Calculated properties

non-crystalline InGaZnO4, O atom (of a hydroxyl; neighbours Zn at 2.04 Å (which has 5 O), Ga at 2.17 Å (6 O), In at 2.32 Å (6 O); H at 0.986 Å; 0.99 Å from the defect) at interstitial H (charge +1; as a hydroxyl; nearest metals Zn at 2.2 Å, In at 2.6 Å, Ga at 2.7 Å, In at 2.8 Å and Ga at 2.9 Å) / r²SCAN (remark: not checked against measurements; a learned potential made the glass; without the cell's charged background, about 0.2 eV higher per unit of positive charge; with the core hole its sign may differ) / initial-state chemical shift of the O 1s binding energy from its mean in the defect-free film: 0.76 eV / initial-state chemical shift of the O 1s XPS binding energy from the same atom's defect-free value: 1.02 eV